## a-InGaZnO (In:Ga:Zn = 5:1:6), O atom (bonded to 1 In and 3 Zn; 3.89 Å from the defect) at an O vacancy holding one H (charge -1; as H on metal; the missing O was bonded to 4 In; nearest metals In at 1.5 Å, In at 2.1 Å, In at 2.2 Å, In at 2.5 Å and Zn at 3.7 Å)
DFT-r2SCAN results
remark: such values missed their lab check; a learned potential made the glass; it may ionize in a larger cell; metals trap two of the electrons, and in HSE06 such forms are almost never as stable as charge +1
C_Q(¹⁷O): -1.92 MHz
EFG asymmetry parameter η: 0.69

## a-InGaZnO (In:Ga:Zn = 5:1:3), O atom (bonded to 3 In and 1 Zn; 3.24 Å from the defect) at an O vacancy with one H 3.7 Å away (charge +1; as H on metal; the missing O was bonded to 3 In and 1 Zn; the metals nearest to the vacant site are Zn at 1.6 Å, In at 2.1 Å, In at 2.6 Å, Zn at 3.0 Å and In at 3.0 Å)
HSE06 on r2SCAN geometries results
remark: such values missed their lab check; a learned potential made the glass
C_Q(¹⁷O): -2.79 MHz

## amorphous In-Ga-Zn oxide (In:Ga:Zn = 4:1:1), O atom (bonded to 2 In and 2 Ga; 2.88 Å from the defect) at an O vacancy (charge +2; the missing O was bonded to 2 In and 1 Ga; nearest metals In at 2.5 Å, Ga at 2.6 Å, In at 2.6 Å, In at 3.2 Å and In at 3.5 Å)
HSE06 on r2SCAN geometries results
remark: such values missed their lab check; a learned potential made the glass
C_Q(¹⁷O): -2.52 MHz

## amorphous In-Ga-Zn oxide (In:Ga:Zn = 3:2:1), O atom (bonded to 1 In and 2 Ga at 1.83 to 2.11 Å), defect-free, quenched sample 8
DFT-r2SCAN results
remark: such values missed their lab check; a learned potential made the glass
C_Q(¹⁷O): 5.43 MHz
EFG asymmetry parameter η: 0.36